Compound, Symmetry, System, Theory, Result
infinite-layer CaCuO2, -, +3.6% shear strain between [001] and [100], r2SCAN meta-GGA, mean NN distance 2.048 Å; shortest Ca–neighbor distance in the first coordination shell 2.441 Å; longest center-to-vertex distance in the Ca coordination polyhedron 2.529 Å
A15 V3Ge, -, +5.4% shear strain between [110] and [001], r2SCAN meta-GGA, mean NN distance 2.433 Å; shortest V–neighbor distance in the first coordination shell 2.362 Å; longest center-to-vertex distance in the V coordination polyhedron 3.031 Å
monoclinic Cd4HgO5, "C2/m, no. 12", "+3.6% biaxial strain in the (001) plane, other dimensions held", r2SCAN meta-GGA, mean NN distance 2.384 Å; shortest Hg–neighbor distance in the first coordination shell 2.403 Å; longest center-to-vertex distance in the Hg coordination polyhedron 2.544 Å
monoclinic zirconium oxide, -, +3% shear strain between [010] and [100], HSE06 hybrid DFT, mean NN distance 2.080 Å; shortest Zr–neighbor distance in the first coordination shell 2.026 Å; longest center-to-vertex distance in the Zr coordination polyhedron 2.287 Å
monoclinic ZrW2NbC4, "C2/m, no. 12", "+2.4% biaxial strain in the (001) plane, other dimensions held", r2SCAN meta-GGA, mean NN distance 2.202 Å; shortest Nb–neighbor distance in the first coordination shell 2.267 Å; longest center-to-vertex distance in the Nb coordination polyhedron 2.304 Å
Na2H4ScO4Cl, P4/nmm, on the lattice of Na2H4AlO4Cl, GGA-PBEsol, mean NN distance 1.387 Å; average of the 4 shortest interatomic distances from the Sc site 1.966 Å
HfTaW2O8, C2/m, on the lattice of HfTaTi2O8, r2SCAN meta-GGA, mean NN distance 1.996 Å; average of the 6 shortest interatomic distances from the W site 2.022 Å
γ-selenium(IV) oxide, -, +1.8% shear strain between [001] and [100], r²SCAN+D3(BJ), mean NN distance 1.691 Å; shortest O–neighbor distance in the first coordination shell 1.631 Å; longest center-to-vertex distance in the O coordination polyhedron 1.814 Å
rhombohedral Y2CoCrO6, "R-3, no. 148", on the lattice of La2CoCrO6, GGA-PBEsol, mean NN distance 2.009 Å; average of the 9 shortest interatomic distances from the Y site 2.556 Å
orthorhombic Ag5Pd3, "Amm2, no. 38", on the lattice of Ag5Cu3, r2SCAN meta-GGA, mean NN distance 2.716 Å; d_avg (Pd site to first-shell neighbours) 2.760 Å
tetragonal TiNbCu4Al2, "P4/mmm, no. 123", "+2% biaxial strain in the (001) plane, other dimensions held", r2SCAN meta-GGA, mean NN distance 2.610 Å; shortest Ti–neighbor distance in the first coordination shell 2.742 Å; longest center-to-vertex distance in the Ti coordination polyhedron 2.899 Å
Ta4AuC2Sb, P-6m2, on the lattice of Ta4AuC2As, r2SCAN meta-GGA, mean NN distance 2.329 Å; average of the 6 shortest interatomic distances from the Sb site 2.795 Å